Calculated properties

DFT (PBEsol) predicts that C3HfTi2 [P-3m1, No. 164] (at 5 GPa) has a relative volume variation of -2.391 %.
r2SCAN meta-GGA gives In5NP2As2 [R3m] (at 4 GPa) a relative volume variation of -5.064 %.